First-principles data

r2SCAN shifted to the HSE06 gap run on NaLi₂YAs₂ (P3̄m1, #164) finished: refractive index at long wavelengths = 3.05, electronic permittivity = 9.33, refractive index at 589 nm = 4.04, birefringence at long wavelengths = 0.047, birefringence at 589 nm = 0.554, onset of direct absorption at 1 per μm = 2.00 eV
r2SCAN+rVV10 shifted to the HSE06 gap run on ZnIn3AsTe4 (P1) finished: refractive index at long wavelengths = 3.03, electronic permittivity = 9.16, refractive index at 589 nm = 3.59, birefringence at long wavelengths = 0.045, birefringence at 589 nm = 0.083, onset of direct absorption at 1 per μm = 1.53 eV
r2SCAN shifted to the HSE06 gap + spin-orbit coupling run on Cs₄AuBrF₂ (I4/mmm, #139) finished: refractive index at long wavelengths = 1.76, electronic permittivity = 3.11, refractive index at 589 nm = 1.84, birefringence at long wavelengths = 0.016, birefringence at 589 nm = 0.022, Abbe number = 13
r2SCAN shifted to the HSE06 gap run on KAlH₄ (I4₁/a, #88) finished: refractive index at long wavelengths = 1.60, electronic permittivity = 2.57, refractive index at 589 nm = 1.63, birefringence at long wavelengths = 0.002, birefringence at 589 nm = 0.002, Abbe number = 31
r2SCAN+rVV10 shifted to the HSE06 gap run on Hg₂I₃Cl (Pmm2, #25) finished: refractive index at long wavelengths = 2.29, electronic permittivity = 5.26, refractive index at 589 nm = 2.57, birefringence at long wavelengths = 0.135, birefringence at 589 nm = 0.269, onset of direct absorption at 1 per μm = 2.00 eV
r2SCAN+rVV10 shifted to the HSE06 gap run on Sr₃LaP₃ (P2₁3, #198) finished: refractive index at long wavelengths = 2.94, electronic permittivity = 8.62, refractive index at 589 nm = 3.70, onset of direct absorption at 1 per μm = 1.84 eV, calculated onset above band gap = 0.02 eV, onset of direct absorption at 10 per μm = 2.29 eV
r2SCAN+rVV10 shifted to the HSE06 gap run on Rb3Bi3US8 (R-3m) finished: refractive index at long wavelengths = 2.39, electronic permittivity = 5.73, refractive index at 589 nm = 2.53, birefringence at long wavelengths = 0.225, birefringence at 589 nm = 0.280, onset of direct absorption at 1 per μm = 2.99 eV
r2SCAN+rVV10 shifted to the HSE06 gap run on Cs₂LaYSe₄ (P2/m, #10) finished: refractive index at long wavelengths = 2.25, electronic permittivity = 5.08, refractive index at 589 nm = 2.40, birefringence at long wavelengths = 0.078, birefringence at 589 nm = 0.109, onset of direct absorption at 1 per μm = 3.10 eV
r2SCAN shifted to the HSE06 gap run on Np2O2S (P-3m1) finished: refractive index at long wavelengths = 2.66, electronic permittivity = 7.10, refractive index at 589 nm = 3.58, birefringence at long wavelengths = 0.078, birefringence at 589 nm = 0.904, onset of direct absorption at 1 per μm = 2.09 eV
r2SCAN+rVV10 shifted to the HSE06 gap run on NH4H2PO4 (P212121) finished: refractive index at long wavelengths = 1.46, electronic permittivity = 2.15, refractive index at 589 nm = 1.47, birefringence at long wavelengths = 0.027, birefringence at 589 nm = 0.028, Abbe number = 86; vs experiment: NH4H2PO4 (I-42d): size of the birefringence = 0.045 (single crystal, green light, optically negative); NH4H2PO4 (tetragonal, I-42d): refractive index = 1.5246 (at 589 nm, anisotropic crystal)
r2SCAN shifted to the HSE06 gap run on BiAuO₃ (Cmcm, #63) finished: refractive index at long wavelengths = 2.73, electronic permittivity = 7.48, refractive index at 589 nm = 3.20, birefringence at long wavelengths = 0.933, birefringence at 589 nm = 1.684, onset of direct absorption at 1 per μm = 2.32 eV
r2SCAN shifted to the HSE06 gap run on SrCaHf2O6 (Pmc21) finished: refractive index at long wavelengths = 1.95, electronic permittivity = 3.82, refractive index at 589 nm = 1.98, birefringence at long wavelengths = 0.012, birefringence at 589 nm = 0.013, Abbe number = 45
r2SCAN shifted to the HSE06 gap + spin-orbit coupling run on IrSF (P3m1, #156) finished: refractive index at long wavelengths = 2.84, electronic permittivity = 8.09, refractive index at 589 nm = 3.17, birefringence at long wavelengths = 0.790, birefringence at 589 nm = 1.048, onset of direct absorption at 1 per μm = 2.65 eV
r2SCAN+rVV10 shifted to the HSE06 gap run on PbIn2SnCl6 (R3) finished: refractive index at long wavelengths = 2.19, electronic permittivity = 4.81, refractive index at 589 nm = 2.32, birefringence at long wavelengths = 0.107, birefringence at 589 nm = 0.166, Abbe number = 12
r2SCAN+rVV10 shifted to the HSE06 gap run on Rb4Al2S5 (Pna21) finished: refractive index at long wavelengths = 1.89, electronic permittivity = 3.59, refractive index at 589 nm = 1.94, birefringence at long wavelengths = 0.025, birefringence at 589 nm = 0.029, Abbe number = 25
r2SCAN shifted to the HSE06 gap run on PtF₃ (R3̄, #148) finished: refractive index at long wavelengths = 2.16, electronic permittivity = 4.67, refractive index at 589 nm = 2.44, birefringence at long wavelengths = 0.116, birefringence at 589 nm = 0.171, onset of direct absorption at 1 per μm = 2.79 eV
r2SCAN+rVV10 shifted to the HSE06 gap run on ZnAmCl₄ (I4₁/a, #88) finished: refractive index at long wavelengths = 1.93, electronic permittivity = 3.72, refractive index at 589 nm = 2.02, birefringence at long wavelengths = 0.022, birefringence at 589 nm = 0.034, onset of direct absorption at 1 per μm = 2.73 eV
r2SCAN shifted to the HSE06 gap run on Na₂TlAlF₆ (R3, #146) finished: refractive index at long wavelengths = 1.51, electronic permittivity = 2.29, refractive index at 589 nm = 1.53, birefringence at long wavelengths = 0.003, birefringence at 589 nm = 0.001, Abbe number = 44
r2SCAN shifted to the HSE06 gap run on BaPb2BrF5 (P4/nmm) finished: refractive index at long wavelengths = 1.89, electronic permittivity = 3.57, refractive index at 589 nm = 1.94, birefringence at long wavelengths = 0.036, birefringence at 589 nm = 0.044, Abbe number = 26
r2SCAN+rVV10 shifted to the HSE06 gap run on K2MgZrSe4 (P2/m) finished: refractive index at long wavelengths = 2.50, electronic permittivity = 6.27, refractive index at 589 nm = 2.67, birefringence at long wavelengths = 0.264, birefringence at 589 nm = 0.407, onset of direct absorption at 1 per μm = 1.63 eV
r2SCAN shifted to the HSE06 gap run on Ag₂CdSiSe₂S₂ (Fmm2, #42) finished: refractive index at long wavelengths = 2.48, electronic permittivity = 6.16, refractive index at 589 nm = 2.70, birefringence at long wavelengths = 0.087, birefringence at 589 nm = 0.156, onset of direct absorption at 1 per μm = 1.85 eV
r2SCAN shifted to the HSE06 gap run on SrAg₂SiSe₂S₂ (C2, #5) finished: refractive index at long wavelengths = 2.47, electronic permittivity = 6.10, refractive index at 589 nm = 2.65, birefringence at long wavelengths = 0.175, birefringence at 589 nm = 0.224, onset of direct absorption at 1 per μm = 2.71 eV
r2SCAN shifted to the HSE06 gap run on Na4Ru(NO2)6·H2O (C2/c) finished: refractive index at long wavelengths = 1.79, electronic permittivity = 3.19, refractive index at 589 nm = 1.85, birefringence at long wavelengths = 0.078, birefringence at 589 nm = 0.085, Abbe number = 15
r2SCAN shifted to the HSE06 gap + spin-orbit coupling run on Rb₃Pb₂I₂Br₅ (I4/mmm, #139) finished: refractive index at long wavelengths = 2.08, electronic permittivity = 4.34, refractive index at 589 nm = 2.26, birefringence at long wavelengths = 0.018, birefringence at 589 nm = 0.053, onset of direct absorption at 1 per μm = 1.55 eV